Calculated properties

NbCs2SeCl5 (I4mm), (100) face, 3.6 Å film by PET-OMAD-S+D3(BJ) (machine-learned potential) => surface energy 0.3 J/m2
Ni3Pt3Hf2 (P63/mmc), neutral Ni vacancy, 48-atom cell by r2SCAN => density of states within about 0.4 eV of the Fermi level 0.216 states/eV per atom
V3Si5Ge (C2) by PET-OMat-S (machine-learned potential) => bulk modulus 168 GPa
BiAgSr2 (Fm-3m), (110) face, 14.0 Å film by r²SCAN+D4 => surface energy 0.6 J/m2
MnTi9Ge7 (P1), middle pair by r2SCAN => density of states within about 0.4 eV of the Fermi level 0.637 states/eV per atom, spin polarisation near the Fermi level 4.87 %, net spin moment of the cell 3.954 μB, largest spin moment on one atom 3.549 μB, interaction energy of the pair (negative for attraction) 0.283 eV
Hf3GeO8 (P2/m), neutral O vacancy (site 4 of 4), 24-atom cell, from the pure elements by PBEsol => formation energy 6.9 eV
Pd2CaSiP (I4mm) by HSE06 => theoretical band gap 0.0 eV
ZnCaGe (P63/mmc) by BEEF-vdW => density of states within about 0.2 eV of the Fermi level 0.240 states/eV per atom
In8PAs3Sb4 (R3m), neutral Sb-on-As antisite defect (site 2 of 3), 48-atom cell, from the pure elements by SevenNet-l3i5 (machine-learned potential) => formation energy 0.1 eV
RbSe3 (P-1) by r2SCAN => volume 34 Å³/atom
Pt2RuSc3 (P4/mmm), (110) face, 7.0 Å film by PET-OMAD-S (machine-learned potential) => surface energy 1.6 J/m2
gamma′-Co3Ta by HSE12s => density of states within about 0.4 eV of the Fermi level 0.393 states/eV per atom
Heusler TiNi2Ga (Fm-3m), (110) surface, 8.2 Å film by HLE17 => density of states within about 0.2 eV of the Fermi level 0.760 states/eV per atom
ZrS (P4/nmm), (100) face, 16.1 Å film by MS1 => work function 3.2 eV
TiCaF6 (Fm-3m) by SOGGA => theoretical band gap 4.9 eV
ZnPd4La (Cmmm), neutral interstitial La, 36-atom cell, from the pure elements by PBEsol => formation energy 1.2 eV
Sc7Y3, (100)-oriented film, about 8 Å thick ({110} on the underlying cubic axes), with Ti for the outermost Sc by PBEsol => theoretical band gap 0.0 eV
Ga2SiS (I-42d), Ge substitutional on Ga, 1 in 20 by HSE06 (remark: doubtful: it includes the strain energy of another functional's geometry) => substitution energy 1.5 eV
Ag2SrTe2 (I4/mmm), neutral Ag-on-Sr antisite defect, 25-atom cell, from the pure elements by optB88-vdW (remark: doubtful: it includes the strain energy of another functional's geometry) => formation energy 4.2 eV
TaNbAsP (Cc), Si substituting for As (site 1 of 2), 1 in 8 by HSE06 => theoretical gap between filled and empty levels 0.000 eV
VAgSrTe3 (P21/m), (100) face, 7.6 Å film by r2SCAN => magnetic moment 0.3 μB/atom
AgAu2Pd6 (C2/m) by r2SCAN => shortest distance between two atoms 2.770 Å
AuAsTe (Cm), (010) face, 10.0 Å film by PET-OMAD-S (machine-learned potential) => surface energy 0.8 J/m2
zinc-blende ScN (F-43m) by HSE06+BSE => binding energy of the lowest direct exciton 0.424 eV, energy of the lowest bright exciton 3.312 eV, reflectance at 589 nm 19.55 %, refractive index at 589 nm 2.585 [measured: ScN (Fm-3m): refractive index 2.46]